First-principles data

In the lab, Pt3Fe (Pm-3m) shows an ordered moment of 3.3 μB (Cu3Au type, for Fe, atomically ordered, neutron diffraction). When isoferroplatinum (Pt3Fe) is calculated with r2SCAN meta-GGA (remark: not the ground state), the second-order elastic constant C12 is 207.8 GPa, the second-order elastic constant C44 is 116.7 GPa, the largest atomic spin magnetic moment is 3.522 μB, the Poisson's ratio (Hill) is 0.340, the longitudinal acoustic velocity (polycrystalline average) is 4.498 km/s and the transverse elastic wave velocity in the polycrystal is 2.216 km/s.

When TlSbTi2O6 (Amm2, no. 38) is calculated with GGA-PBE (remark: doubtful: it includes the strain energy of another functional's geometry), the E_f is -2.1 eV per atom.

When Ca2HfZrO6 (Fm-3m, no. 225) is calculated with SCAN (remark: doubtful: it includes the strain energy of another functional's geometry), the E_f is -3.5 eV per atom.

We ran PBE+U on AgMnSi3O8 (Pc) and found that its largest atomic spin magnetic moment is 3.910 μB.

In experiments on Au (Fm-3m), the shear modulus is 27 GPa (fcc), the Young's modulus is 74.5 GPa (polycrystal, cast), the C11 is 192.9 GPa (single crystal) and the C12 is 157 GPa (single crystal, 298 K, adiabatic). When Au is calculated with GGA-PBE, the density of states within about 0.2 eV of the Fermi energy is 0.292 states/eV per atom, the average v_F is 13.27 10⁵ m/s, the modulus of rigidity (Hill average) is 18.38 GPa, the E_Hill is 52.83 GPa, the second-order elastic constant C11 is 154.2 GPa and the second-order elastic constant C12 is 132.6 GPa.

As measured, TaN (phase not stated) has a formation enthalpy of -252.3 kJ/mol (298 K). We ran PET-OMat-S (machine-learned potential) on TaN (P63mc, no. 186) and found that its E_f is -0.8 eV per atom.

When Ba2LaTaO6 (Pmm2, no. 25) is calculated with LAK (remark: doubtful: it includes the strain energy of another functional's geometry), the E_f is -3.3 eV per atom.

When HfSnO4 (P-4m2, no. 115) is calculated with GGA-PBE, the computed bandgap energy is 1.8 eV.